a BiMnCa2O6(010) slab [C2/m, No. 12] (t_film = 5.6 Å) was studied in r2SCAN+rVV10 (remark: not the ground state), where its largest local magnetic moment (spin contribution) equals 1.746 Bohr magnetons.